DFT results

compound  space group  case  method  remark  result
AlNO4  #152  shear strain of +1.5% between the [0001] and [1-100] directions  DFT (PBEsol)  -  elastic strain energy 0.277 meV atom⁻¹; shearing stress 0.608 GPa
ordered Ba0.5Sr0.5TiO3  #123  -  r2SCAN meta-GGA  doubtful: it includes the strain energy of another functional's geometry  formation energy -3.4 eV/atom
ZrTe2  -  two-dimensional crystal  DFT (PBEsol)  -  average DOS within approximately ±0.2 eV of the Fermi level 0.340 states/eV per atom
Cd2ZnS2Se  P3m1  +4.5% shear strain between [0001] and [1-100]  HSE06@PBE  -  calculated energy gap 1.4 eV
ordered InP0.5As0.5  #115  -  PBE+D3  doubtful: the gap is so narrow that the bands may be crossed or inverted  calculated smallest direct gap 0.070 eV
Na4HgAs2  #166  -  WC  -  calculated smallest direct gap 0.714 eV
CuAu-type CuInSe2  -  (001) biaxial strain, ε = -1%  PET-OMat-S (machine-learned potential)  -  frequency of the lowest Γ-point optical mode (negative values denote imaginary frequencies) 48.84 cm^-1
Fe3CoPdCu  Amm2  -  PET-OMat-S (machine-learned potential)  -  Voigt–Reuss–Hill shear modulus 63.27 GPa; Hill Young's modulus EH 165.7 GPa